Computed values

Q: What does LDA give for AgAl2Se3I (space group Cm) (remark: doubtful: it includes the strain energy of another functional's geometry)?
A: The formation energy from the elements is -0.7 eV/atom.

Task: estimate the AM05 result for BaSr2CaSe3S (space group Pm).
Answer: formation energy from the elements -2.0 eV/atom

Q: What does MACE-MPA-0 (machine-learned potential) give for HfAuPtZn (space group F-43m)?
A: The formation energy from the elements is -0.6 eV/atom.

Q: What does rev-vdW-DF2 give for SrSnN2 (space group I-42d)?
A: The formation energy from the elements is -0.4 eV/atom.

Q: What does HSE06 give for NbPdCu4 (space group F-43m)?
A: The formation energy from the elements is -0.1 eV/atom.

Q: What does PBEsol give for Ag6TeSe6 (space group R-3m)?
A: The formation energy from the elements is 0.0 eV/atom.

Task: estimate the LDA result for Hf2RuRh (space group Fm-3m) (remark: doubtful: it includes the strain energy of another functional's geometry).
Answer: formation energy from the elements -0.8 eV/atom

Q: What does PET-MAD-S 1.6 (machine-learned potential) give for LiBeAs (space group P63mc)?
A: The formation energy from the elements is -0.5 eV/atom.

Q: What does SevenNet-l3i5 (machine-learned potential) give for InSbO3 (space group Pna21)?
A: The formation energy from the elements is -1.4 eV/atom.

Q: What does PBEsol give for ScMnNi4 (space group F-43m)?
A: The formation energy from the elements is -0.3 eV/atom.

Task: estimate the PET-OMAD-S (machine-learned potential) result for Ge4Si3C (space group P3m1).
Answer: formation energy from the elements 0.3 eV/atom

Task: estimate the r2SCAN result for TaNb3B3C (space group Cm).
Answer: formation energy from the elements -0.6 eV/atom